According to HISS, C on O's site with added F near the interface of amorphous SiO2 on amorphous InGaZnO4 (model 2) (1.9 Å into the amorphous InGaZnO4 from interface 1) (remark: one site in one model; one charge is only metastable; the glass itself may hold the carrier; includes a wider rearrangement of the stack; an unsure charge correction; its depth differs with its charge; the same calculation in HSE06 missed its lab check) has a thermodynamic transition level ε(+5/+3) relative to the valence band maximum of amorphous InGaZnO<sub>4</sub> of 4.37 eV and a thermodynamic transition level ε(+5/+1) relative to the valence band maximum of amorphous InGaZnO<sub>4</sub> of 3.83 eV.
At the TASK level, N on O's site near the interface of amorphous Al2O3 on amorphous InGaZnO4 (6.5 Å into the amorphous InGaZnO4 from interface 1) (remark: one site in one model; a metastable level in HSE06; includes a wider rearrangement of the stack; a lower state of another sort isn't counted; an unsure charge correction; its depth differs with its charge; the same calculation in HSE06 missed its lab check) shows a thermodynamic transition level ε(+5/+4) relative to the valence band maximum of amorphous InGaZnO<sub>4</sub> of 1.28 eV.